DFT results

We ran r2SCAN on Au3Nb [Fm-3m] (remark: doubtful: it includes the strain energy of another functional's geometry) and found that its mixing energy relative to Nb and Au in the Im-3m structure is -38.87 meV/atom.